DFT results

Within PBE, SrCd2CO [P3m1, no. 156] (on the lattice of SrZn2CO) is found to have a DOS within ~0.2 eV of E_F of 0.183 states/eV per atom.

Within PBE, GeMoS2Se2 [Cm, no. 8] (on the lattice of SnMoS2Se2) is found to have a DOS within ~0.2 eV of E_F of 0.434 states/eV per atom.

Within rev-vdW-DF2, Lu2AuAlSe5 [P3m1, no. 156] (at 1 GPa) is found to have a DOS within ~0.2 eV of E_F of 0.160 states/eV per atom.

Hf2Zr2C3N [R3m] (+1.5% uniaxial strain along [0001]) was studied in PBEsol, where its DOS within ~0.2 eV of E_F equals 0.164 states/eV per atom.

Within LDA, NbRu2Al [Fm-3m, no. 225] is found to have a DOS within ~0.2 eV of E_F of 0.088 states/eV per atom.

AuVOSe [Pmm2, no. 25] (on the lattice of AgVOSe) was studied in PBEsol, where its DOS within ~0.2 eV of E_F equals 0.491 states/eV per atom, its mean magnitude of the group velocity on the Fermi surface equals 3.530 10⁵ m/s, its spin polarization ratio near the Fermi energy equals 18.56 % and its largest local magnetic moment (spin contribution) equals 1.430 μB.

Within PBEsol, VBC [P-6m2, no. 187] is found to have a DOS within ~0.2 eV of E_F of 0.659 states/eV per atom and a mean magnitude of the group velocity on the Fermi surface of 4.269 10⁵ m/s.

PbHfCSn [Pmm2] (on the lattice of PbVCSn) was studied in LDA, where its DOS within ~0.2 eV of E_F equals 0.504 states/eV per atom.

Within r2SCAN, W2AlC [P63/mmc] (on the lattice of V2AlC) is found to have a DOS within ~0.2 eV of E_F of 0.468 states/eV per atom.

Within PBE, HfZr2VN2 [Amm2, no. 38] (on the lattice of HfZr2TiN2) is found to have a DOS within ~0.2 eV of E_F of 0.521 states/eV per atom.

Within PBE, CsCl-type LuHg [Pm-3m] is found to have a DOS within ~0.2 eV of E_F of 0.692 states/eV per atom, a mean magnitude of the group velocity on the Fermi surface of 5.075 10⁵ m/s, a direction-averaged Drude plasma frequency of 5.077 eV and a bulk resistivity × MFP, directional mean of 12.00 10⁻¹⁶ Ω m².

Within PBEsol, C15 TaV2 [Fd-3m, no. 227] is found to have a DOS within ~0.2 eV of E_F of 1.492 states/eV per atom.

Within PBE, purple gold (AuAl2) (on the lattice of AuGa2) is found to have a DOS within ~0.2 eV of E_F of 0.308 states/eV per atom, a mean magnitude of the group velocity on the Fermi surface of 10.95 10⁵ m/s, a polycrystalline shear modulus in the Voigt-Reuss-Hill approximation of 36.36 GPa, a polycrystalline Young's modulus (Hill) of 93.31 GPa, a c11 of 105.1 GPa and a c12 of 55.07 GPa.

Ru3Cu3Al2 [R-3m] was studied in PBE, where its DOS within ~0.2 eV of E_F equals 0.678 states/eV per atom, its spin polarization ratio near the Fermi energy equals 7.33 % and its largest local magnetic moment (spin contribution) equals 1.193 μB.

Co2PdNi2 [R-3m, no. 166] was studied in PBEsol, where its DOS within ~0.2 eV of E_F equals 1.234 states/eV per atom, its spin polarization ratio near the Fermi energy equals -72.74 % and its largest local magnetic moment (spin contribution) equals 1.763 μB.

Within LDA, FePdCo2 [I4/mmm, no. 139] (+2.4% biaxial strain in the (001) plane, other dimensions held) is found to have a DOS within ~0.2 eV of E_F of 1.138 states/eV per atom, a mean magnitude of the group velocity on the Fermi surface of 2.888 10⁵ m/s, a spin polarization ratio near the Fermi energy of -72.41 % and a largest local magnetic moment (spin contribution) of 2.723 μB.